First-principles data

Within MVS, Co7Ni2Cu in P3m1 is found to have a DOS within ~0.4 eV of EF of 0.843 states/eV per atom, a spin polarization P close to the Fermi level of -69.75 % and a maximum site-projected spin moment of 1.871 μB.

Within HSE, Zn_Pd (next to 6 Ag, 4 Pd and 2 Sn) in Pd3Ag2Sn in P2/m (1 in every 12 substituted) is found to have a DOS within ~0.4 eV of EF of 0.286 states/eV per atom.

Within r²SCAN, Ga_Ge (site 3 of 3) in LiCo6Ge6 in P-31m (1 in every 18 substituted) is found to have a DOS within ~0.4 eV of EF of 0.744 states/eV per atom.

Within HSE, neutral Vac_Yb in Yb4Bi3 in I-43d (28 atoms/cell) is found to have a DOS within ~0.4 eV of EF of 0.696 states/eV per atom.

Within HSE06+D3(BJ), As_Se (site 3 of 4) in Ti2WMoSe8 in Imm2 (1 in every 16 substituted) is found to have a DOS within ~0.4 eV of EF of 0.162 states/eV per atom.

Fe_Mn (site 2 of 4) in Nb3WMn8 in P3m1 (1 in every 24 substituted) was studied in r²SCAN (remark: doubtful), where its DOS within ~0.4 eV of EF equals 0.956 states/eV per atom, its spin polarization P close to the Fermi level equals 1.34 %, its total spin moment ms of the cell equals 28.9 μB and its maximum site-projected spin moment equals 2.781 μB.

Within GGA-PBEsol, La8P3NS3 in R-3m is found to have a DOS within ~0.4 eV of EF of 0.602 states/eV per atom.

Within r²SCAN, Ge10Si5C in Pm is found to have a DOS within ~0.4 eV of EF of 0.071 states/eV per atom.